Computed values

Calculations on ordered Ag2ZnSiSe0.5S0.5Te3 (P1) with PBE0 (remark: doubtful) yield a computed E_g^dir of 1.480 eV.

With HSE06, we obtain for potassium thallium arsenide (K2TlAs) (Amm2) a computed E_g^dir of 0.752 eV and a hole conductivity effective mass (directional harmonic mean) of 0.548 mₑ.

With HSEsol, we obtain for C18H14O2Se2 (P-1) (at 4 GPa) a computed E_g^dir of 1.276 eV.

With PBEsol+D3, we obtain for SnP2O6F2 (P-3) a computed E_g^dir of 4.865 eV.

With HSEsol, we obtain for indium aluminum oxide (InAlO3) (R3c) (ε_biax = -3% in the (10-10) plane) a computed E_g^dir of 4.086 eV.

Calculations on barium osmium nitride (Ba2OsN2) (I4/mmm) with ωB97X yield a computed E_g^dir of 5.141 eV.

Calculations on CaCdPH (P6_3mc) (ε_biax = +2% in the (0001) plane) with DD-RSH-CAM yield a computed E_g^dir of 2.020 eV.

Calculations on barium zirconium oxide (BaZrO3) (I4/mcm) (+6.75% shear, axes [100] and [001]) with GW (G0W0 from r2SCAN) yield a computed E_g^dir of 4.701 eV and a median of the energy distribution of optical transitions of 10.01 eV. Experimentally, unstrained BaZrO3 (cubic perovskite, Pm-3m) has a smallest direct gap of 5.3 eV (Gamma-Gamma).

With LC-ωPBE, we obtain for NaAgI6 (P-1) (+1.5% biaxial strain in the (001) plane) (remark: doubtful: it relaxed to a cell whose proportions differ from the given one's by over 8%) a computed E_g^dir of 5.468 eV, an E_strained − E_unstrained of 0.787 meV/atom and a half-trace of the in-plane stress tensor (compression negative) of 0.169 GPa.

Calculations on CsAs4N3O6 (P6/mmm) (+3.6% shear strain between [1-100] and [11-20]) with CAM-B3LYP yield a computed E_g^dir of 7.500 eV.

Calculations on C4H3RuO4P (Cc) with AK13 yield a computed E_g^dir of 3.442 eV.

Calculations on C2N4O4Se3 (C2/c) with DD-r2SCANH yield a computed E_g^dir of 2.655 eV.